First-principles data

Pb2HgCl4 (No. 12) by r2SCAN+rVV10 → m* of holes at 13° from the normal to (100) 0.23 m_0, m_h at 13° to [001] 0.94 m_0, m*_h,b 8.0 m_0
Ra3Yb4O9 (No. 155) by r2SCAN meta-GGA → hole effective mass m_h* in the (001) plane 6.6 m_0, effective hole mass along the crystallographic c axis 1.9 m_0
C30H24N6 (No. 2) by r2SCAN+rVV10 → hole effective mass m_h* at 20° from [010] 5.4 m_0, hole mass 13° off the ab-plane normal 7.8 m_0, hole effective mass at 13° from the a axis 15 m_0
C18H12F4I2N2 (No. 2) by r2SCAN+rVV10 → hole effective mass at 5° from the a axis 1.4 m_0, hole effective mass m_h* at 3° from [010] 16 m_0
CsAg3Se2 (C2/m) by r2SCAN+rVV10 → m*_h,b 0.25 m_0, m* of holes at 5° from the normal to (100) 3.1 m_0, m_h at 5° to [001] 5.8 m_0
Cs6SF4 (No. 63) by r2SCAN+rVV10 → hole eff. mass (a direction) 1.4 m_0
PbGa2Se2S2 (No. 66) by r2SCAN+rVV10 → m*_h,b 0.41 m_0, effective hole mass along the crystallographic c axis 0.82 m_0, hole eff. mass (a direction) 1.8 m_0
CuMn2V3(PO4)6 (No. 1) by r2SCAN+U → m_h* normal to the bc plane 13 m_0